Simulation summary

4H-silicon carbide, P–H defect pair (P_C–H_i), quasi-cubic (k) C site, total magnetic moment 1 μB for q = +1 and 0 μB for q = 0, metastable configuration for q = +1 by DD-r2SCAN (remark: one charge is never the lowest (negative U)) → mass-weighted displacement ΔQ between the charge states (+1/0) 0.97 amu^½ Å, largest displacement of an atom between the charge states (+1/0) 0.17 Å
HfO2 (space group Pca21), W on Hf's site, net spin 0 μB at charge -4 and 1 μB at charge -5 by DD-r2SCAN (remark: one charge is never the lowest (negative U); an unsure charge correction) → mass-weighted displacement ΔQ between the charge states (-4/-5) 3.14 amu^½ Å, largest displacement of an atom between the charge states (-4/-5) 0.17 Å
low quartz (silicon dioxide), C–vacancy defect pair (C_Si–V_O), spin state with total moment 1 μB for defect charge -1 and 0 μB for defect charge -2 by HISS (remark: it has rearranged away from the named sites) → mass-weighted displacement ΔQ between the charge states (-1/-2) 3.22 amu^½ Å, largest displacement of an atom between the charge states (-1/-2) 0.27 Å
HZO (HfZrO4) (space group Pc), interstitial N (N_i), spin state with total moment 0 μB for defect charge -1 and 1 μB for defect charge -2 by DD-r2SCAN (remark: one charge is never the lowest (negative U)) → mass-weighted displacement ΔQ between the charge states (-1/-2) 3.46 amu^½ Å, largest displacement of an atom between the charge states (-1/-2) 0.41 Å
alpha-aluminium oxide, Zn–H defect pair (Zn_Al–H_i), spin-polarized, total moment 0 μB at charge state 0 and 1 μB at charge state -1, not the lowest-energy structure but a metastable one at charge state 0 by DFT-HSE06 (remark: one charge is never the lowest (negative U)) → mass-weighted displacement ΔQ between the charge states (0/-1) 2.68 amu^½ Å, largest displacement of an atom between the charge states (0/-1) 1.01 Å
wurtzite aluminum nitride (space group P63mc), Be–vacancy defect pair (Be_Al–V_N), spin state with total moment 0 μB for defect charge +2 and 1 μB for defect charge +1 by DFT-r2SCAN → mass-weighted displacement ΔQ between the charge states (+2/+1) 3.02 amu^½ Å, largest displacement of an atom between the charge states (+2/+1) 0.40 Å
c-silicon, C–F defect pair (C_i–F_i), spin state with total moment 1 μB for defect charge 0 and 0 μB for defect charge -1 by HISS → mass-weighted displacement ΔQ between the charge states (0/-1) 0.86 amu^½ Å, largest displacement of an atom between the charge states (0/-1) 0.06 Å
wurtzite gallium(III) nitride, S–vacancy defect pair (S_N–V_Ga), spin state with total moment 1 μB for defect charge -1 and 0 μB for defect charge -2 by DD-r2SCAN → mass-weighted displacement ΔQ between the charge states (-1/-2) 1.65 amu^½ Å, largest displacement of an atom between the charge states (-1/-2) 0.11 Å